{"formula": "Ru", "sg": "No. 194", "case": "N-N pair (interstitial N), supercell size: 96 sites", "xc": "RPBE on rescaled r2SCAN geometries", "remark": "not checked against measurements; may not be converged with the k-mesh", "binding energy Eb in the most energetically favorable arrangement identified (positive values indicate attraction) [eV]": 0.026}
{"formula": "(Li, In)-codoped ZnO in the rocksalt structure (4.17% and 4.17% of cation sites, respectively)", "case": "fully relaxed, single Zn44Li2In2O48 SQS", "xc": "HSE06 on r2SCAN+rVV10 geometries", "remark": "the same calculation in r2SCAN+rVV10 missed its lab check", "relative energy (wurtzite phase = 0) [meV per formula unit]": 225.6}
{"formula": "tetragonal (P42/nmc) phase of Hf0.75Zr0.25O2 doped with Ba on 3.12% of cation sites, with 1.56% of the O sites vacant for charge compensation", "case": "fully relaxed, single Hf23Zr8BaO63 SQS", "xc": "r2SCAN+rVV10", "remark": "the tetragonal cell is distorted, and is tetragonal only on average", "effective coordination number (ECN) of Ba": 8.4, "average bond distance of Ba to its bonded neighbors [Å]": 2.622, "effective coordination number (ECN) of Hf": 6.7, "average bond distance of Hf to its bonded neighbors [Å]": 2.138, "effective coordination number (ECN) of Zr": 6.8, "average bond distance of Zr to its bonded neighbors [Å]": 2.155}
{"formula": "TiAl3", "sg": "No. 139", "case": "C trapped at a vacancy of Ti, 4 Al and 1 Ti around C, counting Ti vacancy formation relative to pure Ti, C supplied by CH4 with loss of H2", "xc": "PBEsol on rescaled r2SCAN geometries", "remark": "not checked against measurements; a site further from the vacancy may bind it more", "solution energy E_sol excluding zero-point energy [eV]": 4.78, "dissolution energy with r2SCAN zero-point correction [eV]": 4.23}
{"formula": "a parallel bilayer of MoS2 sliding from AbA BcB to AbA CaC stacking", "case": "at -4% biaxial strain, sites lettered from the bottom, anions in capitals", "xc": "optB86b-vdW", "remark": "not checked against measurements; sensitive to the choice of valence shells", "binding energy between the layers [meV Å⁻²]": 25.62, "sliding barrier ΔE [meV per unit cell]": 12.79, "sliding energy barrier per unit area [meV Å⁻²]": 1.603, "critical shear stress for interlayer sliding [MPa]": 463}
{"formula": "Si-decorated (001) Σ5 twist GB in BCC Mo", "case": "replacing Mo, 2.01 solute atoms per nm²", "xc": "r2SCAN", "minimum Si-Mo distance [Å]": 2.51, "Q_Bader of solute Si [e]": -0.60, "segregation-induced normal expansion of the grain boundary, relative to the undecorated boundary [Å]": -0.02}
{"formula": "wurtzite GaN with Be on 4.17% of the cation sites and Ti on 4.17% of the cation sites", "case": "stress-free, one quasi-random Ga44Be2Ti2N48 cell, single domain", "xc": "HSE06", "remark": "not checked against measurements", "elastic stiffness C11 [GPa]": 359, "elastic stiffness C12 [GPa]": 133, "elastic stiffness C13 [GPa]": 101, "elastic stiffness C33 [GPa]": 387, "elastic stiffness C44 [GPa]": 98}
{"formula": "gas-phase ligand-exchange reaction WF6 + AlH3 → WHF5 + AlH2F", "xc": "transition-state theory with Eckart tunneling on CCSD(T)//ωB97X-D3(BJ)", "remark": "not checked against measurements; overstated, as the saddle lies below the reactants; the pair may be trapped as a complex; its basis overbinds saddles with such heavy atoms, so the barrier is probably too low", "log10(k∞/cm³ molecule⁻¹ s⁻¹) at 100 °C": -12.9, "log10(k∞/cm³ molecule⁻¹ s⁻¹) at 200 °C": -12.7, "log10(k∞/cm³ molecule⁻¹ s⁻¹) at 300 °C": -12.6, "log10(k∞/cm³ molecule⁻¹ s⁻¹) at 400 °C": -12.5}
{"formula": "Σ7 (321)[-111] symmetric tilt grain boundary in rock-salt TaC", "xc": "RPBE", "remark": "not checked against measurements", "grain boundary energy [J m⁻²]": 2.223}
{"formula": "Ca3Pd2", "sg": "No. 148", "case": "r2SCAN-optimized geometry", "xc": "PBEsol", "ballistic-limit conductance per cross-sectional area, current crossing the (0001) plane [×10¹⁵ S/m²]": 0.273, "ballistic-limit conductance per cross-sectional area, current crossing the (10-10) plane [×10¹⁵ S/m²]": 0.224, "ballistic-limit conductance per cross-sectional area, current crossing the (11-20) plane [×10¹⁵ S/m²]": 0.224, "ballistic-limit conductance per cross-sectional area, current crossing the (10-11) plane [×10¹⁵ S/m²]": 0.233}
{"formula": "product complex of the gas-phase silylation Ir(EtCp)(cod) + SiH4 → Ir(SiH3)(cod) + EtCpH", "case": "singlet; EtCpH: 1-ethylcyclopentadiene, cod: 1,5-cyclooctadiene", "xc": "PBE0-D3(BJ)//ωB97X-D3(BJ)", "remark": "not checked against measurements", "ΔH_298 with respect to the isolated reactants [kJ mol⁻¹]": -20.3}
{"formula": "Mn substituting for Cu at the (112)[1-10] symmetric tilt grain boundary in θ-CuAl2", "case": "substituting for Cu 1.5 Å from the boundary plane, one solute atom per 0.83 nm²", "xc": "r2SCAN", "remark": "not checked against measurements", "bulk-to-segregation-site energy difference for the solute, substitutional in bulk CuAl2 as reference (negative = exothermic segregation) [eV]": -0.23}
{"formula": "clean Cu2O(111)", "case": "ordered monolayer of the thiol C12H26S (R-SH → RS* + H*, R = dodecyl, H* on a surface anion)", "xc": "r2SCAN+rVV10 on rev-vdW-DF2 geometries", "remark": "not checked against measurements; a non-stoichiometric surface may be more stable; a small difference, which magnifies errors; at one density or more, the molecules pull a cation off the surface, and may etch it; at one density or more, includes a rearrangement of the surface", "ΔE_rxn per additional molecule for a coverage change from 3.23 to 4.84 nm⁻² (exothermic if negative) [eV]": -2.5}
{"formula": "Zr adatom on a free-standing 1H-MoS2 monolayer with a V_S2 column vacancy (top and bottom S of the same column missing)", "case": "at its adsorption site", "xc": "r2SCAN+rVV10", "net Bader charge of Zr [e]": 1.34, "Hirshfeld spin population of Zr, N↑ − N↓ [μ_B]": 0.00, "net spin magnetization [μ_B]": 0, "shortest Zr-Mo distance [Å]": 2.68}
{"formula": "alpha-quartz SiO2", "case": "germanium–fluorine defect pair (Ge_Si–F_O), charge 0, spin 1/2, about C1 symmetry, nucleus: O with 2 Si at 1.61 to 1.62 Å, 2.8 Å from the atom with the most spin", "xc": "DD-PBE0 on HSE06 geometries", "¹⁷O hyperfine coupling (Axx + Ayy + Azz)/3 [MHz]": -65.0, "anisotropic ¹⁷O hyperfine coupling constant b (A∥ = a + 2b) [MHz]": -8.43, "eQV_zz/h at the ¹⁷O nucleus [MHz]": -5.58, "spin density integrated over the atom's Voronoi cell [electrons]": 0.078}
{"formula": "fluorinated α-Al2O3(0001), with 15.3 F per nm²", "case": "reaction AlCl2* + F* + HCl(g) → AlCl3* + HF(g) at a top Al atom (originally bonded to 3 O and 3 F), 1.37 nm² cell", "xc": "HSE06-D3(BJ)//r2SCAN+rVV10", "remark": "not checked against measurements; a state may be metastable", "ligand-uptake reaction energy [eV]": 1.20}